We ran PBEsol on Zr randomly substituted for Ti in Si$_2$Ti (space group Fddd) (74% of Ti sites, equivalent to 24.8 per 100 total lattice sites) and found that its density is 4.83 g/cm³ and its volume change from the perfect crystal with as many sites (uncertain by 0.5 points or more) is 13.3 %.

When the etch step (*Ge)2(*GeH)Ge(OCH3) + HCl(g) → (*Ge)2GeCl(OCH3) + *GeH2 (HCl breaking the Ge-Ge dimer bond) on Ge(100)(2×1) with two H atoms per dimer (one on each Ge) (cell area 1.28 nm²) is calculated with r2SCAN+rVV10 (remark: not checked against measurements; a proton is already shared or passed in the adsorbed state), the adsorption energy before reaction (negative if bound) is -0.54 eV.

When K diffusion by exchange with a vacancy in Zr (space group P6$_3$/mmc) (substituting for Zr, as a complex with a vacant Zr site) is calculated with optB86b-vdW on r2SCAN geometries (remark: not checked against measurements), the migration barrier (in all three dimensions) is 0.94 eV, the top of the highest hop in which the guest moves (above the lowest guest-vacancy pair) is 0.94 eV and the solute-vacancy binding energy (positive if they attract) is 0.59 eV.

When an ordered monolayer of the phosphonic acid C11H23O3P (R-PO(OH)2 → RPO3H* + H*, R = undec-10-enyl, H* on a surface anion) on bare anatase TiO$_2$(101) slab (2.58 × 10¹⁴ molecules/cm², 1 per cell) is calculated with rev-vdW-DF2 (remark: this kind of calculation missed its lab check), the monolayer thickness (from the uncoated surface's top atom to the molecules', not counting H) is 8.7 Å.

When V-for-Ti substitution in amorphous Ti$_{38}$B$_{25}$N$_{37}$ (averaged over sites) is calculated with r2SCAN (remark: not checked against measurements; a learned potential made the glass; sites were chosen for an easy hop of the host's atom), the binding energy to a neighbouring Ti vacancy (positive if they attract) is -0.22 eV, the barrier to hop into a neighbouring Ti vacancy is 1.11 eV and the activation energy of the vacancy hop relative to Ti's own (barrier difference less binding) is 0.13 eV.

We ran r2SCAN+rVV10 on interstitial O in rhombohedral Bi2Te3 (space group R-3m) and found that its Bader charge of the O atom (defect charge 0) is -1.19 e and its Bader charge of the O atom (defect charge -2) is -1.21 e.

When a Ga atom (bonded to 4 O; 3.94 Å from the defect) at interstitial H (charge +1; as a hydroxyl; nearest metals Ga at 2.5 Å, Ga at 2.6 Å, In at 2.8 Å, Ga at 2.8 Å and Ga at 2.8 Å) in a-InGaO (In:Ga = 1:5) is calculated with r2SCAN (remark: not checked against measurements; a learned potential made the glass; includes a lasting rearrangement of the glass; without the cell's charged background, about 0.2 eV higher per unit of positive charge; with the core hole its sign may differ), the initial-state Ga 1s binding-energy shift (relative to its element's mean in the defect-free film) is 0.08 eV and the initial-state Ga 1s binding-energy shift (relative to the same atom without the defect) is -0.01 eV.

When the reaction cyclo[CCHCHCHCH]* → cyclo[CCCHCHCH]* + H* on Al/Cu-terminated η2-CuAl(001) (axes b < c < a) is calculated with RPBE//rev-vdW-DF2 (remark: not checked against measurements), the reaction energy (each species adsorbed separately) is 0.50 eV.